Computed values

We ran DFT-r2SCAN on the 193Ir Mössbauer effect in Ca2IrZn7 in P-4m2 and found that its Ir quadrupole splitting is -0.78 mm/s, its iridium electric field gradient (Vzz) is -5.06 ×10²¹ V/m² and its EFG asymmetry parameter η at the Ir site is 0.00. We ran DFT-r2SCAN on the 197Au Mössbauer effect in Ba2AuIn3Al4 in P-4m2 and found that its Au quadrupole splitting is -1.20 mm/s, its gold electric field gradient (Vzz) is -11.3 ×10²¹ V/m² and its EFG asymmetry parameter η at the Au site is 0.00. When the 193Ir Mössbauer effect in La5Ir3Al2 in I2_13 is calculated with DFT-r2SCAN, the Ir quadrupole splitting is 6.98 mm/s, the iridium electric field gradient (Vzz) is 43.0 ×10²¹ V/m² and the EFG asymmetry parameter η at the Ir site is 0.56. When the 197Au Mössbauer spectrum of BaAu4Al4 in P42/nmc is calculated with DFT-r2SCAN, the Au quadrupole splitting is -1.77 mm/s, the gold electric field gradient (Vzz) is -16.7 ×10²¹ V/m² and the EFG asymmetry parameter η at the Au site is 0.01. When the 197Au Mössbauer effect in Hf5Co2Au in I4/mcm is calculated with DFT-r2SCAN, the Au quadrupole splitting is 0.38 mm/s, the gold electric field gradient (Vzz) is 3.63 ×10²¹ V/m² and the EFG asymmetry parameter η at the Au site is 0.00. When the 193Ir Mössbauer effect in La2ZrTiIr2 in Ibam is calculated with DFT-r2SCAN, the Ir quadrupole splitting is 1.92 mm/s, the iridium electric field gradient (Vzz) is 11.6 ×10²¹ V/m² and the EFG asymmetry parameter η at the Ir site is 0.69. When the 197Au Mössbauer spectrum of Cu2Au3Zn3 in P-62m is calculated with DFT-r2SCAN, the Au quadrupole splitting is 2.09 mm/s, the gold electric field gradient (Vzz) is 18.7 ×10²¹ V/m² and the EFG asymmetry parameter η at the Au site is 0.58. When the 193Ir Mössbauer effect in IrGa3 in P4_2/mnm is calculated with DFT-r2SCAN, the Ir quadrupole splitting is 0.75 mm/s, the iridium electric field gradient (Vzz) is 4.53 ×10²¹ V/m² and the EFG asymmetry parameter η at the Ir site is 0.64. We ran DFT-r2SCAN on the 193Ir Mössbauer effect in Nb2V3Ir in P6_3/mmc and found that its Ir quadrupole splitting is -1.81 mm/s, its iridium electric field gradient (Vzz) is -11.8 ×10²¹ V/m² and its EFG asymmetry parameter η at the Ir site is 0.00. When the 193Ir Mössbauer effect in Ni8Ir2Zn in C2/m is calculated with DFT-r2SCAN, the Ir quadrupole splitting is 0.44 mm/s, the iridium electric field gradient (Vzz) is 2.66 ×10²¹ V/m² and the EFG asymmetry parameter η at the Ir site is 0.72. When the 193Ir Mössbauer effect in Sc4IrCu2Al in R-3m is calculated with DFT-r2SCAN, the Ir quadrupole splitting is 0.32 mm/s, the iridium electric field gradient (Vzz) is 2.07 ×10²¹ V/m² and the EFG asymmetry parameter η at the Ir site is 0.00. We ran DFT-r2SCAN on the 193Ir Mössbauer effect in CaRhIrGa2 in I-4m2 and found that its Ir quadrupole splitting is 3.55 mm/s, its iridium electric field gradient (Vzz) is 23.0 ×10²¹ V/m² and its EFG asymmetry parameter η at the Ir site is 0.00. We ran DFT-r2SCAN on the 193Ir Mössbauer effect in Y5Ir2Pd in I4/mcm and found that its Ir quadrupole splitting is -2.82 mm/s, its iridium electric field gradient (Vzz) is -17.9 ×10²¹ V/m² and its EFG asymmetry parameter η at the Ir site is 0.37. When the 193Ir Mössbauer effect in Rh2IrGa4 in Cmmm is calculated with DFT-r2SCAN, the Ir quadrupole splitting is 1.95 mm/s, the iridium electric field gradient (Vzz) is 12.6 ×10²¹ V/m² and the EFG asymmetry parameter η at the Ir site is 0.02. When the 193Ir Mössbauer effect in Rh2Ir in Immm is calculated with DFT-r2SCAN, the Ir quadrupole splitting is -0.51 mm/s, the iridium electric field gradient (Vzz) is -3.27 ×10²¹ V/m² and the EFG asymmetry parameter η at the Ir site is 0.21. We ran r2SCAN+rVV10 on the 197Au Mössbauer spectrum of Cs3AuTe2 in R-3c and found that its Au quadrupole splitting is -5.36 mm/s, its gold electric field gradient (Vzz) is -50.5 ×10²¹ V/m² and its EFG asymmetry parameter η at the Au site is 0.00. When the 193Ir Mössbauer effect in Y6IrSe3S2 in C2/m is calculated with DFT-r2SCAN, the Ir quadrupole splitting is -4.63 mm/s, the iridium electric field gradient (Vzz) is -29.6 ×10²¹ V/m² and the EFG asymmetry parameter η at the Ir site is 0.30. When the 197Au Mössbauer spectrum of Sr2YAu2 in P4/mbm is calculated with DFT-r2SCAN, the Au quadrupole splitting is 0.74 mm/s, the gold electric field gradient (Vzz) is 6.59 ×10²¹ V/m² and the EFG asymmetry parameter η at the Au site is 0.58. When the 193Ir Mössbauer effect in W2RhIr in Pmmm is calculated with DFT-r2SCAN, the Ir quadrupole splitting is -1.05 mm/s, the iridium electric field gradient (Vzz) is -6.65 ×10²¹ V/m² and the EFG asymmetry parameter η at the Ir site is 0.39. When the 193Ir Mössbauer effect in La2Co3IrP4 in P-4m2 is calculated with DFT-r2SCAN, the Ir quadrupole splitting is -0.58 mm/s, the iridium electric field gradient (Vzz) is -3.73 ×10²¹ V/m² and the EFG asymmetry parameter η at the Ir site is 0.00. When the 197Au Mössbauer effect in Sc6AuIn5 in Cmmm is calculated with DFT-r2SCAN, the Au quadrupole splitting is -1.32 mm/s, the gold electric field gradient (Vzz) is -12.5 ×10²¹ V/m² and the EFG asymmetry parameter η at the Au site is 0.04. We ran DFT-r2SCAN on the 197Au Mössbauer spectrum of YPd3AuB in P6/mmm and found that its Au quadrupole splitting is -2.60 mm/s, its gold electric field gradient (Vzz) is -24.5 ×10²¹ V/m² and its EFG asymmetry parameter η at the Au site is 0.00. We ran DFT-r2SCAN on the 197Au Mössbauer spectrum of Sc4AuSiN in Cmcm and found that its Au quadrupole splitting is 5.39 mm/s, its gold electric field gradient (Vzz) is 50.4 ×10²¹ V/m² and its EFG asymmetry parameter η at the Au site is 0.22. When the 193Ir Mössbauer spectrum of AgCuIrF6 in P42nm is calculated with DFT-r2SCAN, the Ir quadrupole splitting is -2.07 mm/s, the iridium electric field gradient (Vzz) is -12.4 ×10²¹ V/m² and the EFG asymmetry parameter η at the Ir site is 0.70. When the 193Ir Mössbauer spectrum of Ir2ZnSi in P4/mmm is calculated with DFT-r2SCAN, the Ir quadrupole splitting is 1.60 mm/s, the iridium electric field gradient (Vzz) is 10.4 ×10²¹ V/m² and the EFG asymmetry parameter η at the Ir site is 0.00. We ran r2SCAN+rVV10 on the 193Ir Mössbauer spectrum of Y7IrSe5 in Cmc21 and found that its Ir quadrupole splitting is -4.30 mm/s, its iridium electric field gradient (Vzz) is -27.2 ×10²¹ V/m² and its EFG asymmetry parameter η at the Ir site is 0.39. We ran DFT-r2SCAN on the 197Au Mössbauer spectrum of Ca6AuN3Br2 in P-3m1 and found that its Au quadrupole splitting is 1.47 mm/s, its gold electric field gradient (Vzz) is 13.8 ×10²¹ V/m² and its EFG asymmetry parameter η at the Au site is 0.00. We ran DFT-r2SCAN on the 193Ir Mössbauer effect in Ca2BiIrO8 in Cmmm and found that its Ir quadrupole splitting is 2.03 mm/s, its iridium electric field gradient (Vzz) is 12.7 ×10²¹ V/m² and its EFG asymmetry parameter η at the Ir site is 0.48. We ran DFT-r2SCAN on the 193Ir Mössbauer spectrum of CaIr4In2Sn4 in I-42m and found that its Ir quadrupole splitting is 1.93 mm/s, its iridium electric field gradient (Vzz) is 11.5 ×10²¹ V/m² and its EFG asymmetry parameter η at the Ir site is 0.74. When the 197Au Mössbauer spectrum of La2RhAuC in P4/mmm is calculated with DFT-r2SCAN, the Au quadrupole splitting is -0.62 mm/s, the gold electric field gradient (Vzz) is -5.88 ×10²¹ V/m² and the EFG asymmetry parameter η at the Au site is 0.00. When the 197Au Mössbauer effect in PdAu2Zn8 in Imm2 is calculated with DFT-r2SCAN, the Au quadrupole splitting is 1.45 mm/s, the gold electric field gradient (Vzz) is 11.9 ×10²¹ V/m² and the EFG asymmetry parameter η at the Au site is 0.98. We ran DFT-r2SCAN on the 197Au Mössbauer effect in Ba4Pt2Au in I-42d and found that its Au quadrupole splitting is -1.14 mm/s, its gold electric field gradient (Vzz) is -10.8 ×10²¹ V/m² and its EFG asymmetry parameter η at the Au site is 0.00.